Simulation summary

[r²SCAN+rVV10] AlN(10-10), with one NH2 on each top Al and one H on each top N, after replacing 6.5 NH2 per nm² by F, 0.93 nm² cell: back-bond scission count per cell = 0.0